Formula  Space group  Case  Theory  Remark  WF [eV]  observed
CoFeNi2  #99  (110) facet, film 5.2 angstroms in thickness  DFT-PBEsol  -  4.87  -
BeCaGe2Zn  #129  (100) facet, film 4.0 angstroms in thickness  DFT (LDA)  -  4.13  -
HfO4V  -  (010) film, t_film ≈ 13 Å, surface ∥ parent {110}_tet, Se replacing the outermost O  DFT-r2SCAN  -  5.50  -
YPb3  Pm-3m  (111) surface, 14.1 Å film  DFT-r2SCAN  -  3.72  -
dhcp aluminium  -  (0001) facet, film 4.6 angstroms in thickness  DFT-r2SCAN  -  4.15  Al (Fm-3m): work function = 4.2 eV (approximate)
C49-titanium disilicide  -  (001) facet, film 10.6 angstroms in thickness  revPBE  -  4.16  TiSi2 (Fddd): work function = 3.95 eV
Cu4Zn  #87  (110) facet, film 4.1 angstroms in thickness  RPBE  -  4.03  -
AlGe2SnY2  #12  (100) facet, film 20.8 angstroms in thickness  DFT-PBE  -  2.99  -
Ba2N (dibarium nitride)  #166  (11-20) facet, film 9.9 angstroms in thickness  DFT-PBEsol  -  2.17  -
Pb3S2Se  P-3m1  (11-20) surface, 6.3 Å film  DFT-PBEsol  -  4.24  -
AuCuIn2  #164  (10-10) facet, film 10.9 angstroms in thickness  AM05  -  3.73  -
ordered Zr0.5Ti0.5N  #123  (110) facet, film 6.7 angstroms in thickness  DFT-PBEsol  -  2.36  -
As2CaCo2  #139  (101) facet, film 11.2 angstroms in thickness  DFT (LDA)  doubtful  4.80  -
CdAl4  R-3m  (10-11) surface, 10.0 Å film  DFT-PBEsol  -  4.06  -
Sn (elemental tin)  -  (111) film, approximately 8 Å thick  DFT-r2SCAN  -  3.77  -
Al3C3Zn  #160  (11-20) facet, film 8.4 angstroms in thickness  DFT-r2SCAN  -  4.95  -